Formula  Space group  Case  Method  Remark  Result  measured
K4Hf3TiS8  R-3m, no. 166  -  r2SCAN  -  density 4.777 g/cm³; mean distance to the nearest neighbour 2.693 Å; lattice constant a 7.369 Å; lattice constant c 22.09 Å; mean distance from Hf to its 6 nearest neighbours 2.579 Å; mean distance from Ti to its 6 nearest neighbours 2.552 Å  -
HgZn3Se4  Pmn21  -  HSEsol  -  calculated widest gap near the Fermi level 1.522 eV; calculated gap between filled and empty levels 1.522 eV  -
Co3Ga2Al2  R-3m, no. 166  (10-11) facet, 10.2 Å slab  BEEF-vdW  -  work function 4.24 eV  -
Ge5Si3  Pm  neutral Si vacancy (site 2 of 3), 32-atom cell, Ge-rich  r2SCAN  -  formation energy 3.14 eV  -
ZrNbSe2Te2  P2/m, no. 10  Bi(Te) center, 1 in every 8 substituted  LDA  -  density of states within about 0.4 eV of the Fermi level 0.579 states/eV per atom  -
HfZrS2Te2  P2/m  -  r2SCAN+D3(BJ)  -  lattice constant a 6.540 Å; lattice constant b 3.794 Å; lattice constant c 6.548 Å; density 6.062 g/cm³; mean distance to the nearest neighbour 2.654 Å; β of the conventional cell 96.67 °  -
Be2Re  -  (10-10) thin film, ~11 Å thick, outermost Be replaced by Zn  HSE06  -  calculated band gap 0.00 eV  -
BaSrZn2  R3m  -  r2SCAN  -  density of states within about 0.4 eV of the Fermi level 0.932 states/eV per atom  -
MoGeO4  I41md, no. 109  V(Mo)× center, calculated in a cell of 24 atoms  PBEsol+DMFT  -  largest lasting moment of a d shell in the paramagnet 0.940 μB; largest instantaneous moment of a d shell 1.706 μB  -
SrI2  R-3m, no. 166  2D sheet, 2 layers thick  rVV10  -  electron affinity 2.99 eV  -
NbMo2Al8  C2/m, no. 12  (100) facet, 4.5 Å slab  HSE12s  -  density of states within about 0.2 eV of the Fermi level 0.341 states/eV per atom  -
MgAgP  F-43m, no. 216  P(Mg)× center, 24-atom simulation cell, with respect to the elemental phases  MACE-MPA-0 (machine-learned potential)  -  formation energy 2.85 eV  -
AgAlS2  Pna21, no. 33  (100) facet, 13.2 Å slab  HSE06  -  surface energy 0.49 J/m2  -
ordered PbS0.2Te0.8  R-3m, no. 166  (11-20) facet, 4.5 Å slab  PBEsol  -  calculated smallest direct gap 1.185 eV  -
MgYIn  P31m, no. 157  Cd(Mg) center, 1 in every 9 substituted  LDA  doubtful: it includes the strain energy of another functional's geometry  substitution energy -0.19 eV  -
rock-salt InP  -  Pd(In) center, 1 in every 16 substituted  r2SCAN  -  substitution energy -0.07 eV  -
Pt3TeS3Se2  P3m1  -  r2SCAN+rVV10+SOC  -  density of states within about 0.4 eV of the Fermi level 0.193 states/eV per atom  -
YScO3  R-3  -  HSE06  -  calculated band gap 6.23 eV  YScO3 (amorphous): band gap 6.0 eV (film)
TiSiO4  P-421m  (001) surface, 17.1 Å film  PBEsol  -  electron affinity 3.40 eV  -
CoCu3Al  I4mm, no. 107  (110) facet, 7.5 Å slab  HSE06  -  density of states within about 0.2 eV of the Fermi level 0.281 states/eV per atom; spin polarisation near the Fermi level -2.56 %  -
Ba3ScTa2O9  P-3m1, no. 164  N(O) center (next to 2 Ta), 1 in every 18 substituted  HSE06  -  density of states within about 0.4 eV of the Fermi level 0.142 states/eV per atom  -
MgLaCu2  -  (10-10) thin film, ~8 Å thick, outermost Cu replaced by Co  PBEsol  -  work function 3.08 eV  -
W5Mo3  R32  (10-10) surface, 6.1 Å film  HISS  -  density of states within about 0.2 eV of the Fermi level 0.667 states/eV per atom  -
marcasite FeS2  Pnnm  (100) surface, 8.8 Å film  r2SCAN  -  mean distance to the nearest neighbour 2.142 Å; distance between the film's outermost nuclei 8.343 Å; shortest distance between two atoms 2.100 Å  -
Cd4HgS2Se3  Cm, no. 8  -  r2SCAN  -  volume 27.6 Å³/atom  -
CsRbAg2ZrTe4  P2  P substituting for Te (site 1 of 2), 1 in 16  PBEsol  doubtful: the moment doesn't fit the electron count, so bands are partly filled on this k-mesh  calculated widest gap near the Fermi level 1.104 eV; calculated gap between filled and empty levels 0.000 eV  -
Ga2GeO5  Cmcm  (010) surface, 9.8 Å film  r2SCAN  -  surface energy 1.21 J/m2  -
YCo2BGe  -  (100) thin film, around 7 Å in thickness, indices relative to the ordered structure's axes, outermost Co exchanged for Cu  PBEsol  -  work function 3.61 eV  -
Pd3Sn  I4/mmm  (100) surface, 6.1 Å film  r2SCAN  -  density of states within about 0.2 eV of the Fermi level 0.376 states/eV per atom  -
Mg2Cd3S4Te  I-4m2  -  r2SCAN  -  formation energy -1.08 eV/atom  -
Ta2Ru3Pd3  Pmmm, no. 47  In(Pd) center (next to 2 Pd, 6 Ru and 4 Ta), 1 in every 12 substituted  r2SCAN  -  substitution energy 0.33 eV  -
BaIrGe  P213  -  r2SCAN  -  lattice constant a 6.759 Å  -